Computed values

When Pt6ZnGa5 (#189) is calculated with PBEsol, the shear modulus is 40 GPa and the Young's modulus is 110 GPa.

We ran r²SCAN on ordered Hf0.5Zr0.5Fe2Si (#123) and found that its formation energy is -0.30 eV/atom.

When MoTe6O6F30 (#2) is calculated with r2SCAN+rVV10, the shear modulus is 13 GPa and the Young's modulus is 31 GPa.

When ordered Ba0.5Ca1.5La3Sc2Mg3Ge5H3 (#99) is calculated with r²SCAN, the formation energy is -0.76 eV/atom.

We ran LDA on Lu3C (#164) and found that its volume is 21.0 Å³/atom.

We ran r²SCAN on ZrRhIr2PdAu(001) (#12) and found that its adsorption energy of whole H2O in r2SCAN is -0.35 eV.

When Nb2S (#42) is calculated with r2SCAN+D4, the shear modulus is 99 GPa and the Young's modulus is 252 GPa.

We ran r²SCAN on TaWSi4(111) (#123) and found that its work function is 4.10 eV.

We ran r2SCAN+rVV10 on NaSbSe2 (#15) and found that its net magnetic moment is 0.00 μB/atom.

When the (201) surface of HoCoSi (Pnma) is calculated with r²SCAN, the surface energy is 1.63 J/m2.

When SrCN2 (P63/mmc) is calculated with the study of doping limits (r2SCAN, against HSE06's band edges), the p-type doping limit above the valence-band top is 1.24 eV and the n-type doping limit below the conduction-band bottom is -0.54 eV.

We ran r²SCAN on a neutral missing oxygen atom (v(O)) in Ta3AsO10 (#1) (O-rich) and found that its formation energy is 2.39 eV.

We ran r²SCAN on CsCoGa4Sb2 (#123) and found that its net magnetic moment is 0.00 μB/atom.

We ran r2SCAN+U on MoP2O6 (#15) (remark: the magnetic order is undecided) and found that its largest atomic moment is 2.19 μB, its magnetisation is 0.27 T and its lead of parallel spins over the best other order is -1 meV per magnetic atom.

When Cs2PtTe2(130) (#71) is calculated with r2SCAN+rVV10, the surface energy is 0.40 J/m2.

We ran r2SCANh on Cu16HgIn8Al8S31 (P1) and found that its formation energy is -0.80 eV/atom.